Calculated properties

## zinc-blende SnGe
GFN1-xTB (tight binding) results
bulk modulus B: 65 GPa